{"formula": "tantalum tungsten nitride (Ta2WN3)", "sg": "P-6m2", "case": "(11-20) facet, d_slab = 7.3 Å", "xc": "r²SCAN", "density of electronic states g(E) within roughly 0.2 eV on either side of the Fermi level [states/eV per atom]": 0.394}
{"formula": "In8N5P3", "sg": "Pm", "case": "neutral copper interstitial defect (Cu_{i}), 32-atom simulation cell", "xc": "HSE", "density of electronic states g(E) within roughly 0.4 eV on either side of the Fermi level [states/eV per atom]": 0.065}
{"formula": "GaAl4PAs4", "sg": "Imm2", "case": "(100) facet, d_slab = 6.0 Å", "xc": "HSE", "calculated direct band gap [eV]": 1.222}
{"formula": "lithium thallium zinc selenide (LiTlZnSe2)", "sg": "P3m1", "case": "indium substituting for thallium (In_{Tl}), 11.1% In doping", "xc": "r2SCAN+rVV10", "calculated largest spacing between adjacent energy levels near the Fermi level [eV]": 1.050, "calculated HOMO-LUMO gap [eV]": 1.050}